Calculated properties

When Ge8 S1 Se1 Sn4 Te10 (Cm, monoclinic) is calculated with r²SCAN (remark: doubtful), the energy of mixing from Ge4Sn2SeTe5 and Ge4Sn2STe5 in the P3m1 structure is -0.046 meV/atom.